Computed values

Sn2SO3 (R-3m)
functional: r²SCAN+D3(BJ)
atomic volume: 16.3 Å³ per atom

TaMoSSe3 (P3m1), As substituting for S, 1 in 4
functional: rev-vdW-DF2
energy of substitution: 1.72 eV

L10 PdPt (P4/mmm), (110) surface, 17.5 Å film
functional: rev-vdW-DF2
work function: 5.67 eV

InAlO3 (C2/m)
functional: DFT-PBE
calculated smallest direct gap: 2.691 eV

TaHf3Se7Te (P3m1), neutral tantalum interstitial, 36-atom cell, from the pure elements
functional: DFT (r2SCAN)
remark: doubtful: it includes the strain energy of another functional's geometry
ΔEf: 1.77 eV

(1 0 0) CuLaOS surface (P4/nmm), 7.9 Å film
functional: DFT (LDA)
calculated smallest direct gap: 1.808 eV
expt.: bulk CuLaOS (P4/nmm): band gap 3.1 eV (298 K)

MgGeO3 (R32), neutral missing germanium atom, 40-atom cell, from the pure elements
functional: DFT-PBE
ΔEf: 9.95 eV

RuTiCa2Ba2O8 (Amm2)
functional: DFT-PBE
remark: doubtful: the cell and its end members may not have kept one structure
ΔE_mix vs. I4mm BaCaRuO4 and I4mm BaCaTiO4: -5.243 meV atom⁻¹

(1 0 0) NiTiGe surface (Pnma), 6.2 Å film
functional: DFT-PBEsol
work function: 2.99 eV

Ni2AsSb (P-6m2), neutral arsenic-on-nickel antisite, 32-atom cell
functional: DFT-PBEsol
electronic density of states near the Fermi level (within about 0.4 eV): 0.577 states/eV per atom

MoSeTe (R3m)
functional: PBE+D3(BJ)
min. optical phonon freq. at Γ (imag. as negative): 139.5 cm^-1

(0001) lonsdaleite-type Sn surface, 7.7 Å film, hydrogen-capped
functional: DFT-PBE
electron affinity (EA): 4.58 eV

SnInAg (P3m1)
functional: r²SCAN+D3(BJ)
remark: doubtful: it includes the strain energy of another functional's geometry
formation enthalpy: 0.08 eV per atom

AgCu2Sn2 (C2/m), (100) surface, 7.7 Å film
functional: DFT-PBEsol
work function: 4.30 eV

In5P2As3 (Imm2)
functional: PET-OMat-S (machine-learned potential)
S-wave velocity of the polycrystalline material: 2.369 km s⁻¹
Debye temperature derived from elastic moduli: 257.5 K

Al3AuLa (I4mm)
functional: DFT-PBEsol
electronic density of states near the Fermi level (within about 0.2 eV): 0.256 states/eV per atom

TiSiN2O (Cc), neutral Si-on-Ti antisite, 40-atom cell
functional: PBE0
calculated largest spacing between adjacent energy levels near the Fermi level: 4.532 eV
calculated highest occupied to lowest unoccupied eigenvalue gap: 4.532 eV

ZrCu2P2 (P-3m1)
functional: LDA (VWN)
calculated bandgap: 0.00 eV

(1 0 0) Ni2PtCoSi4 surface (P21/m), 7.7 Å film
functional: DFT (LDA)
electronic density of states near the Fermi level (within about 0.2 eV): 0.455 states/eV per atom

Cd2BaCTe (P3m1)
functional: PET-MAD-S 1.6 (machine-learned potential)
atomic volume: 26.0 Å³ per atom

Sb4Se3Te3, bismuth on the selenium site (site 3 of 3) in a sheet, 1 in 6
functional: DFT (LDA)
remark: doubtful
energy of substitution: 1.11 eV

Ge2SeTe (P21/m)
functional: revTPSS
calculated smallest direct gap: 0.304 eV

NiTiSi4 (R-3m), palladium on the nickel site, 1 in 4
functional: DFT-PBEsol
energy of substitution: 0.68 eV

Mg2Cd2TeSe3 (C2)
functional: DFT-PBEsol
electron effective mass: 0.13 m₀